First-principles data

According to MACE-MPA-0 (machine-learned potential), a neutral vacancy on the Nb sublattice in Hf1 N3 Nb1 Zr1 in Imm2 (30-atom supercell, elemental reference states) has a formation enthalpy of 0.8 eV.

At the GGA-PBE level, a neutral Au-on-Ag antisite (next to 12 Ag) in Ag3 Au1 in P$\bar{6}$m2 (36-site supercell, μ_Ag at the Ag-rich limit) (remark: doubtful: it includes the strain energy of another functional's geometry) shows a formation enthalpy of -0.2 eV.